DFT results

Calculations on the (111) surface of L12 TiIr3 (Pm-3m) (6.6 Å film) with PBEsol yield a vacuum work function of 5.2 eV.

Calculations on ScHfPt (Pnma) with PBEsol yield a density of states within about 0.4 eV of the Fermi energy of 0.721 states/eV per atom.

Calculations on a (010) slab of MgZnS2 (No. 62) (9.1 Å thin film) with HSE06 yield an ionisation energy of 6.5 eV.

Calculations on a neutral B interstitial defect in Ag3GaTe4 (No. 121) (32 atoms/cell) with PBEsol yield a density of states within about 0.4 eV of the Fermi energy of 0.459 states/eV per atom.

With r2SCAN+SOC, we obtain for the (110) surface of LiTaRuSi (F-43m) (19.1 Å film) a vacuum work function of 3.6 eV.

With mBEEF, we obtain for Sc8C2N3 (No. 12) a density of states within about 0.4 eV of the Fermi energy of 0.375 states/eV per atom.

Calculations on Ca2Ni2Zn (No. 71) with HSE03 yield a density of states within about 0.2 eV of the Fermi energy of 0.385 states/eV per atom.

Calculations on a (100) slab of Ag3Sn (No. 44) (6.3 Å thin film) with HSE06 yield a vacuum work function of 3.9 eV.

Calculations on a (11-20) slab of Ca3SeC3 (No. 187) (10.1 Å thin film) with TASK yield an EA of 1.2 eV.

With r2SCAN, we obtain for a (110) slab of TaMoO4 (No. 109) (4.9 Å thin film) a vacuum work function of 5.4 eV.

Calculations on a (100) slab of PtCu3 (No. 139) (5.6 Å thin film) with MVS yield a density of states within about 0.2 eV of the Fermi energy of 0.303 states/eV per atom.

With SOGGA, we obtain for the (001) surface of CoPd2 (I4/mmm) (22.2 Å film) a vacuum work function of 4.9 eV.